DFT results

We ran GGA-PBEsol on the trigonal Ga2 Mg1 Ni2 Y1 (101̄0) surface (P3̄m1, trigonal) (film 7.2 angstroms in thickness) and found that its DOS within ~0.2 eV of EF is 0.570 states/eV per atom.
We ran GGA-PBEsol on the (010) surface of Sr2MgPt2Sn3 (Cm) (11.1 Å film) and found that its DOS within ~0.2 eV of EF is 0.461 states/eV per atom.